First-principles data

According to DD-PBE0 on HSE06 geometries, a V_In center in zinc-blende indium monophosphide in #216 (charge 0, spin 1/2, about Cs symmetry, nucleus: P with 4 In at 2.54 to 2.62 Å, 6.15 Å from the atom with the most spin, mean of 2 alike) (remark: a lower, rearranged state exists; the state is in doubt; the isotropic part lacks core polarization) has a ³¹P Fermi contact hyperfine constant of 146 MHz and a dipolar ³¹P hyperfine coupling T (A∥ = A_iso + 2T) of 8.14 MHz. According to PBEsol on HSE06 geometries, interstitial Ga in zinc-blende GaP in F-43m (charge 0, spin 1/2, about Cs symmetry, nucleus: P with 4 Ga at 2.36 to 2.38 Å, 3.45 Å from the atom with the most spin, mean of 2 alike) (remark: this charge is never the stable one; the state is in doubt; the isotropic part lacks core polarization; in a test radical the isotropic part was over 25% off the all-electron value) has a ³¹P Fermi contact hyperfine constant of 54.3 MHz and a dipolar ³¹P hyperfine coupling T (A∥ = A_iso + 2T) of 2.83 MHz.